Computed values

Task: estimate the PET-OMAD-S (machine-learned potential) result for Zn2Pb2Bi3As (C2).
Answer: shear modulus (Hill average) 11.72 GPa, Young's modulus (Hill average) 31.87 GPa, Poisson's ratio (Hill average) 0.360, longitudinal speed of sound in a polycrystal 2.602 km/s, transverse speed of sound in a polycrystal 1.217 km/s and elastic Debye temperature 127.5 K

Q: What does PET-MAD-S 1.6 (machine-learned potential) give for RbLaF4 (P4/mmm)?
A: The shear modulus (Hill average) is 28.15 GPa, the Young's modulus (Hill average) is 72.69 GPa, the elastic constant C11 is 117.8 GPa, the elastic constant C12 is 38.18 GPa, the elastic constant C13 is 33.31 GPa and the elastic constant C33 is 84.45 GPa.

Task: estimate the MACE-MPA-0 (machine-learned potential) result for LaZn3Al (I4mm).
Answer: shear modulus (Hill average) 34.30 GPa, Young's modulus (Hill average) 87.91 GPa, elastic constant C11 117.7 GPa, elastic constant C12 25.82 GPa, elastic constant C13 56.44 GPa and elastic constant C33 91.13 GPa

Task: estimate the PBEsol result for GaAlSe3 (Cc).
Answer: shear modulus (Hill average) 21.12 GPa, Young's modulus (Hill average) 51.85 GPa, highest zone-centre vibration of the computed cell 401.4 cm⁻¹, Poisson's ratio (Hill average) 0.227, longitudinal speed of sound in a polycrystal 3.644 km/s and transverse speed of sound in a polycrystal 2.165 km/s

Q: What does PBEsol give for La3SnP4 (Pm-3m)?
A: The shear modulus (Hill average) is 35.66 GPa, the Young's modulus (Hill average) is 92.15 GPa, the highest zone-centre vibration of the computed cell is 232.6 cm⁻¹, the Poisson's ratio (Hill average) is 0.292, the longitudinal speed of sound in a polycrystal is 4.791 km/s and the transverse speed of sound in a polycrystal is 2.596 km/s.

Task: estimate the MACE-MPA-0 (machine-learned potential) result for TiVZn4 (P4/mmm).
Answer: shear modulus (Hill average) 44.69 GPa, Young's modulus (Hill average) 117.0 GPa, elastic constant C11 158.7 GPa, elastic constant C12 56.61 GPa, elastic constant C13 93.75 GPa and elastic constant C33 116.9 GPa

Task: estimate the PET-OMat-S (machine-learned potential) result for In4NPSb2 (I-4).
Answer: shear modulus (Hill average) 25.30 GPa, Young's modulus (Hill average) 65.47 GPa, elastic constant C11 77.70 GPa, elastic constant C12 41.76 GPa, elastic constant C13 41.66 GPa and elastic constant C33 71.82 GPa

Q: What does SevenNet-l3i5 (machine-learned potential) give for Ti4CuAl3 (P3m1)?
A: The shear modulus (Hill average) is 18.54 GPa, the Young's modulus (Hill average) is 52.44 GPa, the elastic constant C11 is 112.5 GPa, the elastic constant C12 is 94.61 GPa, the elastic constant C13 is 87.30 GPa and the elastic constant C33 is 157.6 GPa.

Task: estimate the MACE-MPA-0 (machine-learned potential) result for Ag2PbBr4 (C2/m) (remark: doubtful: the cell is unstable against strain in DFT).
Answer: shear modulus (Hill average) 4.82 GPa, Young's modulus (Hill average) 12.95 GPa, Poisson's ratio (Hill average) 0.344, longitudinal speed of sound in a polycrystal 2.011 km/s, transverse speed of sound in a polycrystal 0.980 km/s and elastic Debye temperature 100.1 K

Task: estimate the PET-OMAD-S+D3(BJ) (machine-learned potential) result for CsMgAgS2 (Cmme).
Answer: shear modulus (Hill average) 13.88 GPa, Young's modulus (Hill average) 35.80 GPa, Poisson's ratio (Hill average) 0.290, longitudinal speed of sound in a polycrystal 3.241 km/s, transverse speed of sound in a polycrystal 1.763 km/s and elastic Debye temperature 201.7 K

Task: estimate the r2SCAN result for FeCo4Zn3 (P4/mmm) (remark: doubtful).
Answer: shear modulus (Hill average) 59.12 GPa, Young's modulus (Hill average) 157.1 GPa, elastic constant C11 190.1 GPa, elastic constant C12 127.4 GPa, elastic constant C13 139.4 GPa and elastic constant C33 186.1 GPa

Q: What does PBEsol give for Cu2CoSiS4 (Pc) (remark: not the ground state)?
A: The shear modulus (Hill average) is 37.47 GPa, the Young's modulus (Hill average) is 99.09 GPa, the largest spin moment on one atom is 1.988 μB, the Poisson's ratio (Hill average) is 0.322, the longitudinal speed of sound in a polycrystal is 5.839 km/s and the transverse speed of sound in a polycrystal is 2.991 km/s.